According to evGW0 from r2SCAN, half-Heusler LiMgSb in F-43m has an evGW0 direct band gap of 2.98 eV. At the evGW0 from r2SCAN level, tetragonal magnesium indium telluride in I-4 shows an evGW0 direct band gap of 2.47 eV.